Calculated properties

Within r2SCAN+rVV10, Fm-3m NiSi2(111) on P4_2/mnm TiO2(100), coincidence cell 4 is found to have a shortest distance across of 1.67 Å and an interface dipole of -0.949 eV.

Within r2SCAN+rVV10, Cmcm NbB(010) on Pbam Ca2SnO4(101) (remark: this method failed a lab check: work of separation) is found to have a work of separation of 2.00 J/m².

Within dielectric-dependent PBE0, the a-Y0.6B0.4O1.5/GaN interface (remark: a learned potential made the glass) is found to have a calculated insulator gap of 6.82 eV.

Within r2SCAN+rVV10, Pnma CaSnO3(010) on P-4m2 AlGaAs2(001) [zincblende (100)], coincidence cell 3 is found to have a work of separation of 1.66 J/m², a shortest distance across of 1.93 Å and an interface dipole of -0.171 eV.

Fm-3m PbSe(100) on Fm-3m SrS(100) was studied in r2SCAN+rVV10 with HSE06 band edges, where its valence offset (film less substrate) equals 1.70 eV and its conduction offset (film less substrate) equals -1.41 eV.

Within r²SCAN, orthorhombic Sr3In2Ge (space group Pnma) is found to have a volume of 36.6 Å³ per atom.

the Fm-3m NaBr(100)/F-43m TaRuSb(110) heterointerface was studied in r2SCAN+rVV10 with HSE06 band edges, where its valence offset (film less substrate) equals -3.53 eV and its conduction offset (film less substrate) equals 0.561 eV.

Within r2SCAN+rVV10, Pnma Cr3C(010) on P63/mmc Ru(10-10), fit 3 is found to have a work of separation of 6.04 J/m², a shortest distance across of 2.28 Å and a contact potential of -0.491 eV.

Fm-3m Pt(100) on P2_1/c NdCuS2(011) was studied in r2SCAN+rVV10 (remark: this method failed a lab check: work of separation), where its work of separation equals 2.30 J/m².

Fm-3m Pd(100) on P63cm YInO3(10-10) was studied in r2SCAN+rVV10 with HSE06 band edges (remark: this method failed a lab check: a barrier's change between two metals on one substrate), where its electron barrier equals 1.18 eV and its hole barrier equals 2.39 eV.

Within r2SCAN+rVV10 with HSE06 band edges, Fm-3m Cu(111) on top of Fm-3m ScN(100), coincidence cell 2 (remark: this method failed a lab check: a barrier's change between two metals on one substrate) is found to have an electron barrier of 0.0131 eV and a hole barrier of 0.910 eV.

a HfSSe/PtSSe van der Waals heterostructure was studied in r2SCAN+rVV10 with HSE06 band edges, where its electron barrier from the lower sheet into the upper equals -0.859 eV.